C20H20CuF6N4P [I-4, tetragonal] by r²SCAN with spin–orbit coupling → valence-band spin-orbit splitting Δ_SO 0.11 eV, spin-orbit-induced spin splitting in the valence band 7 meV, CB spin splitting 0.00 meV
Sr2AlSbO6 [Fm-3m, cubic] by r²SCAN with spin–orbit coupling → valence-band spin-orbit splitting Δ_SO 0.019 eV, spin-orbit-induced spin splitting in the valence band 0.00 meV, spin-splitting parameter α of the valence band 0.00 eV Å, CB spin splitting 0.00 meV, spin-splitting coefficient α_CB 0.00 eV Å
half-Heusler ScNiBi [F-43m] by r²SCAN with spin–orbit coupling → valence-band spin-orbit splitting Δ_SO 0.35 eV, spin-orbit-induced spin splitting in the valence band 0.00 meV, CB spin splitting 23 meV, spin-splitting coefficient α_CB 0.39 eV Å
NaCu3TiSe4 [P-43m, cubic] by r²SCAN with spin–orbit coupling → valence-band spin-orbit splitting Δ_SO 0.027 eV, spin-orbit-induced spin splitting in the valence band 0.00 meV, CB spin splitting 0.00 meV
Ca6ZrS8 [Fm-3m, cubic] by r²SCAN with spin–orbit coupling → valence-band spin-orbit splitting Δ_SO 0.098 eV, spin-orbit-induced spin splitting in the valence band 0.00 meV, spin-splitting parameter α of the valence band 0.00 eV Å, split-off gap in the conduction band 0.038 eV, CB spin splitting 0.00 meV
Mg4B6O12Se [I-43m, cubic] by r²SCAN with spin–orbit coupling → valence-band spin-orbit splitting Δ_SO 0.22 eV, spin-orbit-induced spin splitting in the valence band 0.00 meV, CB spin splitting 0.00 meV
MgHgSi2As4 [I-4, tetragonal] by r²SCAN with spin–orbit coupling → valence-band spin-orbit splitting Δ_SO 0.32 eV, spin-orbit-induced spin splitting in the valence band 3 meV, spin-splitting parameter α of the valence band 0.16 eV Å, CB spin splitting 0.00 meV, spin-splitting coefficient α_CB 0.12 eV Å
ordered ZnTe0.2Se0.8 [I-4m2, tetragonal] by r²SCAN with spin–orbit coupling → valence-band spin-orbit splitting Δ_SO 0.53 eV, spin-orbit-induced spin splitting in the valence band 0.00 meV, CB spin splitting 0.00 meV
MgZnSeS [P3m1, trigonal] by r²SCAN with spin–orbit coupling → valence-band spin-orbit splitting Δ_SO 0.27 eV, spin-orbit-induced spin splitting in the valence band 0.00 meV, CB spin splitting 0.00 meV
CsRbPdBr4 [Pmmm] by r²SCAN with spin–orbit coupling → valence-band spin-orbit splitting Δ_SO 0.29 eV, spin-orbit-induced spin splitting in the valence band 0.00 meV, spin-splitting parameter α of the valence band 0.00 eV Å, CB spin splitting 0.00 meV, spin-splitting coefficient α_CB 0.00 eV Å
Ag3CuIn4Te8 [P-4, tetragonal] by r²SCAN with spin–orbit coupling → valence-band spin-orbit splitting Δ_SO 0.58 eV, spin-orbit-induced spin splitting in the valence band 0.00 meV, spin-splitting parameter α of the valence band 0.10 eV Å, CB spin splitting 0.00 meV
Rb2BiPaO6 [Fm-3m, cubic] by r²SCAN with spin–orbit coupling → valence-band spin-orbit splitting Δ_SO 0.018 eV, spin-orbit-induced spin splitting in the valence band 0.00 meV, spin-splitting parameter α of the valence band 0.00 eV Å, CB spin splitting 0.00 meV, spin-splitting coefficient α_CB 0.00 eV Å
antifluorite Li2Te [Fm-3m, cubic] by r²SCAN with spin–orbit coupling → valence-band spin-orbit splitting Δ_SO 0.83 eV, spin-orbit-induced spin splitting in the valence band 0.00 meV, spin-splitting parameter α of the valence band 0.00 eV Å, CB spin splitting 0.00 meV, spin-splitting coefficient α_CB 0.00 eV Å
Sr2SBr2 [P-3m1, trigonal] by r²SCAN with spin–orbit coupling → valence-band spin-orbit splitting Δ_SO 0.21 eV, spin-orbit-induced spin splitting in the valence band 0.00 meV, spin-splitting parameter α of the valence band 0.00 eV Å, CB spin splitting 0.00 meV, spin-splitting coefficient α_CB 0.00 eV Å
Rb2KIrF6 [Fm-3m, cubic] by r²SCAN with spin–orbit coupling → valence-band spin-orbit splitting Δ_SO 0.76 eV, spin-orbit-induced spin splitting in the valence band 0.00 meV, spin-splitting parameter α of the valence band 0.00 eV Å, CB spin splitting 0.00 meV, spin-splitting coefficient α_CB 0.00 eV Å
Cs3BrCl2 [P-3m1, trigonal] by r²SCAN with spin–orbit coupling → valence-band spin-orbit splitting Δ_SO 0.42 eV, spin-orbit-induced spin splitting in the valence band 0.00 meV, spin-splitting parameter α of the valence band 0.00 eV Å, CB spin splitting 0.00 meV, spin-splitting coefficient α_CB 0.00 eV Å